Task: estimate the r2SCAN result for a Ga atom (bonded to 5 O; 3.90 Å from the defect) at an O vacancy holding one H (charge +1; as H on metal; the missing O was bonded to 1 In and 2 Zn; nearest metals Zn at 1.9 Å, In at 1.9 Å, Zn at 1.9 Å, Ga at 3.5 Å and Ga at 3.7 Å) in a-In–Ga–Zn–O with cation ratio In:Ga:Zn = 1:2:1 (remark: such values missed their lab check; a learned potential made the glass; includes a lasting rearrangement of the glass).
Answer: ⁷¹Ga C_Q -11.4 MHz and η$_Q$ 0.74

Q: What does r2SCAN+rVV10 give for Pbcn-phase HfO$_2$ with Sc and P substituting 3.12% and 3.12% of the cations, respectively (relaxed lattice parameters and positions (zero stress), one Hf$_{30}$ScPO$_{64}$ SQS, no configurational averaging) (remark: not checked against measurements)?
A: The shortest lattice parameter of the pseudocubic cell is 4.906 Å, the intermediate pseudocubic lattice parameter is 5.156 Å and the longest pseudocubic lattice constant is 5.695 Å.

Q: What does r2SCAN give for As_i at the interstitial-type Frank partial in Si (#227) (Burgers vector 1/3⟨111⟩, line along ⟨110⟩, fault plane (111), core structure: 5/7 ring, with every atom fourfold, one defect per 15.4 Å of line)?
A: The nearest-neighbor distance of As at the dislocation core, charge state +1 is 2.37 Å, the Löwdin charge on As at the dislocation core in charge state +1 is -0.01 e, the separation between the most favourable binding site and the centre of the dislocation core in charge state +1 is 1.7 Å and the ΔV/V (Voronoi) of its most favorable site in the clean core (q = +1) is 2.4 %.

Task: estimate the PBE0-D3(BJ)//ωB97X-D3(BJ) result for the insertion reaction WOCl$_4$ + SiHCl → WO(SiHCl$_2$)Cl$_3$ in the gas phase (remark: the same calculation in ωB97M-V missed its lab check on transition metals' reaction enthalpies).
Answer: heat of reaction ΔH at 298 K -231.0 kJ/mol

Task: estimate the rev-vdW-DF2 result for the loss of one H atom from adsorbed SiH$_2$Cl to the Si/Ti-terminated Ti$_5$Si$_3$(0001) surface, leaving SiHCl* and H* (remark: not checked against measurements; the program warned about an electronic state).
Answer: ΔE$_{rxn}$ (species adsorbed separately) -0.84 eV

Q: What does HSE06 ΔSCF on r2SCAN+rVV10 geometries give for a Hf atom (in ClHf; bonded to Cl, and to 4 O of the surface) of the adsorbed product of the step O-H* + (O)2HfCl2* → (O)3HfCl* + HCl (earlier: HfCl4 binds at O-H and loses Cl as HCl, then the grafted group loses Cl as HCl to another O-H) on hydroxylated monoclinic HfO2(001), with 7.6 bridging OH per nm² (coverage 0.95 per nm²) (remark: its lab check passed, but had no case like this; its calibration, in a metal, may not carry over; the product may have lower forms; less sure for a transition metal in a compound)?
A: The BE(Hf 4f7/2) relative to E$_{vac}$ of the surface prior to adsorption (single-line experimental calibration) is 21.04 eV.

Task: estimate the r2SCAN+rVV10 result for the reaction O-ZrI3* + NH3 → O-ZrI2(NH2)* + HI (co-reactant's ligand exchange; following O-H* + ZrI4 → O-ZrI3* + HI; the grafted Zr is bonded to one O and one OH of the surface) on α-cristobalite SiO$_2$(101) with a single-silanol surface concentration of 4.9 × 10¹⁴ cm⁻² (periodic cell with a 1.63 nm² cross section).
Answer: ΔZPE (adsorbed reactants → transition state) -0.29 eV, zero-point energy correction to the transition-state energy relative to the separated reactants -0.17 eV, ΔZPE of adsorption prior to reaction 0.12 eV and vibrational zero-point energy of the separated products relative to the separated reactants -0.12 eV

Q: What does r2SCAN+rVV10 give for a shorted capacitor of wurtzite AlN (0001) between MoSi2(110) electrodes (8 cation planes thick, tetragonal MoSi2 strained to fit the film, abrupt single-domain model, polarized from bottom to top, with one N vacancy in the outermost layer at the top interface, one per 75 Å², neutral cell, planes counted from the interface that the polarization points away from) (remark: not checked against measurements; an electrode reconstructed)?
A: The avg. cation Bader charge, cation plane no. 1 is 2.39 e, the avg. cation Bader charge, cation plane no. 2 is 2.40 e, the avg. cation Bader charge, cation plane no. 3 is 2.40 e, the avg. cation Bader charge, cation plane no. 4 is 2.40 e, the avg. cation Bader charge, cation plane no. 5 is 2.40 e and the avg. cation Bader charge, cation plane no. 6 is 2.40 e.

Q: What does r2SCAN give for a Ru dopant on a Ta site in TaN (#189) (most stable of the symmetry-inequivalent sites)?
A: The QTAIM atomic charge q(Ru) is 0.09 e, the Ru site moment, m(Ru) is 0 μB, the relaxation volume is -0.7 Å³, the minimum Ru-N distance is 2.08 Å and the minimum Ru-Ta distance is 2.44 Å.

Task: estimate the HSE06 on r2SCAN geometries result for an O atom (bonded to 3 Ga; 3.08 Å from the defect) at an O vacancy (charge 0; the missing O was bonded to 3 Ga; nearest metals Ga at 1.5 Å, Ga at 1.7 Å, Ga at 2.5 Å, Ga at 3.3 Å and Ga at 3.5 Å) in a-In–Ga–Zn–O with cation ratio In:Ga:Zn = 1:4:1 (remark: such values missed their lab check; a learned potential made the glass).
Answer: oxygen-17 quadrupolar coupling C_Q 4.37 MHz

Task: estimate the PBEsol on r2SCAN geometries result for Re on Si's site in ZrSi2 (Cmcm) (the lowest of the inequivalent sites, rich limits set by the pure elements or spontaneous vacancies, ignoring other compounds) (remark: not checked against measurements).
Answer: Re impurity formation energy in the Zr-rich limit, referenced to bulk Re 1.30 eV and Re impurity formation energy in the Si-rich limit, referenced to bulk Re 2.44 eV

Q: What does HSE06 on r2SCAN geometries give for an In atom (bonded to 6 O; 3.81 Å from the defect) at interstitial H (charge -1; as H on metal; nearest metals Ga at 1.8 Å, In at 2.0 Å, In at 2.7 Å, Ga at 3.2 Å and In at 3.4 Å) in indium gallium oxide (amorphous, 1 In per 2 Ga) (remark: such values missed their lab check, which had only other elements; a learned potential made the glass; usually not the lowest form at this charge)?
A: The ¹¹⁵In quadrupolar coupling constant C_Q is -98 MHz.

Task: estimate the r2SCAN result for Mg on Si's site next to Si on C's site in 4H-SiC (P63mc) (on the quasi-cubic site of C and the quasi-cubic site of Si, net spin 1 μB at charge +3 and 2 μB at charge +2) (remark: it has rearranged away from the named sites; one charge is never the lowest (negative U); such energies were too low in their lab check).
Answer: vertical emission energy for radiative electron capture at charge state +3 1.10 eV, Franck-Condon photoionization energy for electron release from charge +2 2.20 eV, vertical emission energy for recombination of a valence band hole with the defect in charge state +2 0.41 eV and vertical hole photoionization energy of the defect in charge state +3 1.51 eV

Task: estimate the r2SCAN result for an In atom (bonded to 5 O; 2.12 Å from the defect) at an O vacancy (charge +2; the missing O was bonded to 2 In and 1 Zn; nearest metals In at 2.1 Å, Zn at 2.2 Å, In at 2.3 Å, Zn at 2.6 Å and Zn at 3.2 Å) in indium zinc oxide (amorphous, 1 In per 2 Zn) (remark: such values missed their lab check, which had only other elements; a learned potential made the glass; the sign means little, as η is near 1).
Answer: ¹¹⁵In quadrupolar coupling constant C_Q 251 MHz and η$_Q$ 0.96

Task: estimate the harmonic transition-state theory on r2SCAN+rVV10//rev-vdW-DF2 result for the dissociation step *Hf(HCl)NCl → *HfNCl + *HCl on the (100) facet of HfN terminated by both Hf and N (remark: the same calculation in rev-vdW-DF2 missed its lab check on barriers; freeing the products takes more than this barrier; a reactant or product has no intact minimum).
Answer: base-10 logarithm of the forward reaction rate constant in s⁻¹ at 200 °C 9.5, base-10 logarithm of the forward reaction rate constant in s⁻¹ at 300 °C 10.1 and base-10 logarithm of the forward reaction rate constant in s⁻¹ at 400 °C 10.5

Task: estimate the r2SCAN result for Co occupying Si sites at the (211) twin boundary of C11b MoSi$_2$ (areal solute density 1/0.85 nm⁻²) (remark: not checked against measurements; the solute relaxes over 1 Å off that site).
Answer: energy change on moving the solute from a substitutional site in bulk MoSi$_2$ to the most stable segregation site -2.00 eV